DFT (PBEsol) predicts that the (001) surface of FePd5Cu6 (Immm) (5.7 Å film) has an E_surf of 1.76 J m-2.

r2SCAN+rVV10 predicts that the (0 0 1) surface plane of V7W2Mo2 intermetallic (C2/m) (5.7 Å slab) (remark: doubtful: it includes the strain energy of another functional's geometry) has an E_surf of 3.45 J m-2.

MACE-MPA-0 (machine-learned potential) predicts that the (1 0 1) surface plane of lanthanum cobalt antimonide LaCoSb2 (P4/nmm) (4.0 Å slab) has an E_surf of 0.64 J m-2.

PET-OMAD-S (machine-learned potential) predicts that the (0 0 1) surface plane of calcium platinum germanide CaPtGe (P21/c) (7.0 Å slab) has an E_surf of 1.25 J m-2.

PET-OMAD-S (machine-learned potential) gives the (010) surface of ZrTiTe3 (P21/m) (7.6 Å film) an E_surf of 0.78 J m-2.

SOGGA predicts that the (3 1 1) surface plane of La2NiGa6 intermetallic (Fm-3m) (10.6 Å slab) (remark: doubtful: it includes the strain energy of another functional's geometry) has an E_surf of 1.26 J m-2.

N12 predicts that the (0 0 1) surface plane of PdGa intermetallic (P213) (7.3 Å slab) (remark: doubtful: it includes the strain energy of another functional's geometry) has an E_surf of 1.25 J m-2.

SevenNet-0 (machine-learned potential) gives the (11-20) surface plane of chromium indium chloride Cr2InCl6 (P-31m) (9.3 Å slab) an E_surf of 0.18 J m-2.